Ti$_4$Ta$_4$CrMo in P$\bar{1}$, under biaxial strain of -2.4% in the (001) plane by DFT-PBEsol → lowest q = 0 optical phonon frequency ν$_{opt}$ (minus sign if imaginary) 91.06 cm-1
Be$_3$Mn$_3$Se$_4$Te$_2$ in P3m1 by DFT-PBEsol (remark: not the ground state) → cell volume per atom 21.0 A^3/atom
AgCu in P6$_3$/mmc, cell parameters taken from SnCu by TM → density of electronic states g(E) within roughly 0.2 eV on either side of the Fermi level 0.297 states/eV per atom, average Fermi velocity 7.800 10⁵ m/s
Ta$_2$W$_2$Ru in C2/m by MS-B86bl → ΔH$_f$ -0.08 eV per atom
ZrSnO4 in Cmmm by rigid-ion Morse (force field) → lowest q = 0 optical phonon frequency ν$_{opt}$ (minus sign if imaginary) 157.7 cm-1
RbMgSbI$_6$ in P312, P = 6 GPa by DFT-PBEsol (remark: without LO-TO splitting) → highest phonon wavenumber at q = 0 (without LO–TO splitting) 274 cm-1
YAlN$_2$ in P2/m by DFT-r2SCAN → electron effective mass m* 0.35 m₀
Sr$_2$Y$_2$LiAgSe$_6$ in Amm2 by DFT-HSE06 → calculated band gap 2.29 eV
Ba$_2$SrMn$_2$O$_8$ in R$\bar{3}$m by HISS → cell volume per atom 14.9 A^3/atom
ordered Cs$_{0.5}$Na$_{0.5}$MgSb$_{0.25}$As$_{0.75}$ in I4mm, under biaxial strain of -1.2% in the (001) plane by DFT-PBEsol (remark: without LO-TO splitting) → highest phonon wavenumber at q = 0 (without LO–TO splitting) 336 cm-1
Ag3TiF7 in Cm by DFT-PBEsol → lowest q = 0 optical phonon frequency ν$_{opt}$ (minus sign if imaginary) 31.93 cm-1, mean high-frequency relative permittivity 3.810, n$_∞$ (orientational average) 1.952
ordered In$_{0.25}$Al$_{0.75}$As$_{0.25}$Sb$_{0.75}$ in R3m by DFT-r2SCAN → electron effective mass m* 0.16 m₀